Calculated properties

crystal & case & functional & remark & result \\
\hline
an O vacancy with added Cl near the interface of amorphous SiO2 on amorphous InGaZnO4 (model 2) & 1.7 Å into the amorphous SiO2 from interface 1 & HISS & one site in one model; a nearby site is lower; a lower state of another sort isn't counted; includes a wider rearrangement of the stack; not checked against measurements & binding energy (positive if bound) relative to a free Cl atom (charge +1 before and after) 4.77 eV \\
a Si dangling bond (backed by three O) with added Cl near the interface of SiO2 on Si(110) & 4.3 Å into the amorphous SiO2 from interface 2 & DFT (r2SCAN) & one site in one model; the site was built around H, so may be tight; a lower structure may be missing; not checked against measurements & binding energy (positive if bound) relative to a free Cl atom (charge 0 before and after) 4.82 eV; binding energy (positive if bound) relative to a free Cl atom (Fermi level at the VBM of Si) 4.28 eV; binding energy (positive if bound) relative to a free Cl atom (Fermi level at mid-gap of Si) 4.66 eV; binding energy (positive if bound) relative to a free Cl atom (Fermi level at the CBM of Si) 4.82 eV \\
undercoordinated C site (three Si neighbors, one dangling bond) to which Cl has been added near the boundary between SiO$_2$ and the polar planes of 4H-SiC & 4H-SiC(000-1) C-face/SiO$_2$, interface no. 2, 1.0 Å on the semiconductor side & hybrid DFT (HSE06) & one site in one model; the site was built around H, so may be tight; a lower structure may be missing; not checked against measurements & binding energy (positive if bound) relative to a free Cl atom (charge 0 before and after) 1.71 eV; binding energy (positive if bound) relative to a free Cl atom (Fermi level at the VBM of 4H-SiC) 1.71 eV; binding energy (positive if bound) relative to a free Cl atom (Fermi level at mid-gap of 4H-SiC) 1.71 eV; binding energy (positive if bound) relative to a free Cl atom (Fermi level at the CBM of 4H-SiC) 0.34 eV \\
a Si dangling bond (backed by three N) with added Cl near the interface of SiO2 on Si3N4 & 2.0 Å into the amorphous Si3N4 from interface 1 & hybrid DFT (HSE06) & one site in one model; the site was built around H, so may be tight; a lower structure may be missing; not checked against measurements & binding energy (positive if bound) relative to a free Cl atom (charge 0 before and after) 4.48 eV; binding energy (positive if bound) relative to a free Cl atom (Fermi level at the VBM of amorphous Si3N4) 3.37 eV; binding energy (positive if bound) relative to a free Cl atom (Fermi level at mid-gap of amorphous Si3N4) 4.48 eV; binding energy (positive if bound) relative to a free Cl atom (Fermi level at the CBM of amorphous Si3N4) 2.81 eV \\